With r²SCAN, we obtain for an O atom (neighbours Zn at 1.99 Å (which has 4 O), Zn at 2.02 Å (4 O), Zn at 2.07 Å (4 O), In at 2.25 Å (5 O); 3.0 Å from the defect) at an O vacancy (charge +1; the missing O was bonded to 2 In and 1 Zn; nearest metals Zn at 1.7 Å, In at 1.8 Å, In at 2.3 Å, In at 3.3 Å and Zn at 3.6 Å) in amorphous In-Zn-O with In:Zn = 1:2 (remark: not checked against measurements; a learned potential made the glass; this form is never the stable one in HSE06) an isotropic ¹⁷O hyperfine coupling of -38.4 MHz, a principal ¹⁷O hyperfine value (smallest in size) of -23.6 MHz, a principal ¹⁷O hyperfine value (middle in size) of -23.8 MHz and a principal ¹⁷O hyperfine value (largest in size) of -67.9 MHz.
Calculations on a single Cu adatom on the Ta(110) surface alloy with 25 at.% Ge in the outermost layer with r2SCAN+rVV10 (remark: a lower site may have been missed; the clean slab's structure differs between functionals; the added element's arrangement is assumed) yield a distance to the nearest Ta atom (at the easiest hop's saddle) of 2.49 Å, a height above the clean surface's outermost atom (at the easiest hop's saddle) of 1.96 Å, a Bader charge (at the easiest hop's saddle) of -0.38 e and a magnitude of its Hirshfeld spin moment (at the easiest hop's saddle) of 0.00 μB.